Simulation summary

PBE gives Bi substituting for Se (site 1 of 3) in a sheet of PdTa2S3Se3 (1 in 9) a density of states within about 0.4 eV of the Fermi energy of 0.220 states/eV per atom.